Computed values

compound	space group	case	functional	remark	result
Au$_2$PtMg$_3$	P4/mmm, tetragonal	(110) surface, 11.2 Å thick film	r2SCAN+SOC	doubtful	density of states within about 0.2 eV of the Fermi level 0.337 states/eV per atom
Ru$_4$VZr$_5$	P4/mmm, tetragonal	(110) surface, 9.1 Å thick film	DFT (PBEsol)	doubtful	density of states within about 0.2 eV of the Fermi level 0.813 states/eV per atom; spin polarisation near the Fermi level -0.10 %; largest spin moment on one atom 1.528 μB